crystal & symmetry & case & method & remark & result \\
\hline
sodium tantalum niobium oxide Na₂TaNbO₆ & R3 & - & TASK & - & m_e* 0.77 m_0 \\
Ta₂W₂S₇Te & P1 & neutral vacant tantalum site (6-fold site), 24-atom cell & r2SCAN+D3(BJ)-ATM & - & electronic density of states near the Fermi level (within about 0.4 eV) 0.385 states/eV per atom \\
zirconium ruthenium silicide Zr₂Ru₁₂Si₇ & P-6 & neutral vacant ruthenium site (5-fold site), 42-atom cell & DFT-r2SCAN & - & mean radial shift ⟨Δr⟩ of the defect's first neighbours (negative if inward) -0.019 Å; maximum atomic displacement in the host lattice 0.188 Å \\
magnesium cadmium selenide MgCd₂Se₃ & Cm & arsenic-on-selenium substitution (site 2 of 6), 1 in 12 & r2SCAN+rVV10 & doubtful: it includes the strain energy of another functional's geometry & substitutional energy 2.36 eV \\